First-principles data

Formula, Space group, Case, Method, Average DOS within approximately ±0.4 eV of the Fermi level [states/eV per atom]
LaPtGe2, "Cmcm, orthorhombic", -, HSEsol, 0.282
Ru2SiGe, "Fm-3m, cubic", 1:1 superlattice, DFT-r2SCAN, 0.165
β-MoB2, -, -, DFT-PBEsol, 0.292
YCd3, Fm-3m, -, HISS, 0.272